First-principles data

compound; system; method; remark; result
low-density amorphous InGaZnO4 (5.24 g/cm³); "Zn atom (neighbours O at 1.86 and 1.97 Å; H at 1.57 Å; nearest metal Ga at 2.99 Å; 1.57 Å from the defect) at an O vacancy holding one H (charge -1; as H on metal; the missing O was bonded to 1 In and 2 Zn; nearest metals In at 1.7 Å, Zn at 1.8 Å, Zn at 1.9 Å, Zn at 2.5 Å and Zn at 3.2 Å)"; LAK on r2SCAN geometries; "such values missed their lab check; a learned potential made the glass; metals trap two of the electrons, and in HSE06 such forms are almost never as stable as charge +1"; "C_Q(⁶⁷Zn) 52.3 MHz; asymmetry ηQ of the quadrupole coupling tensor 0.52"
amorphous SiO2 with 4.1 OH per 100 Å² of surface; "reaction [C4H9O3P]H* + Hf(NMe2)4 → [C4H9O3P]Hf(NMe2)3* + HNMe2 (Hf(NMe2)4 = tetrakis(dimethylamido)hafnium) at a full inhibitor layer of butylphosphonic acid (bound by BuPO3H2 + OH* → PC4H10O3* + H2O; 3.4 per nm²), 1.45 nm² surface unit cell"; r2SCAN+rVV10; "not checked against measurements; a chelated product may be lower; one patch of a glass that a learned potential made; the slab has a lower form"; "ΔE, separated reactants → adsorbed products -2.60 eV; reaction energy including product desorption, relative to the separated reactants -1.98 eV"